Computed values

formula & space group & theory & states at the Fermi level per eV per atom of its element (Y 4d) & states at the Fermi level per eV per atom of its element (Pt 5d) & states at the Fermi level per eV per atom of its element (Si 3p) \\
\hline
tetragonal YPt2Si2 & P4/nmm & DFT-r2SCAN & 0.64 & 0.33 & 0.32 \\